DFT results

Mo at the Cu/TiN coincidence phase boundary with (111) planes facing each other and N-terminated TiN, Γ = 1/0.66 atoms/nm², 4:3 interface supercell, twisted by 30°, TiN lattice strained -2.4% and -2.4%; GGA-PBEsol (remark: the same calculation in r2SCAN missed its lab check; an idealized interface, with no sites tried inside the TiN; the two sides sheared, so it depends on the coverage); Rice-Wang change in work of separation per solute atom, solute on the Cu fracture surface (negative if embrittling) 1.93 eV
gaseous TeCl(NHtBu), name: (tert-butylamido)chlorotellurium; ωB97M-V//ωB97X-D3(BJ) (remark: not checked against measurements); IP_vert 8.24 eV; vertical electron affinity 0.11 eV; adiabatic electron affinity EA_ad 1.47 eV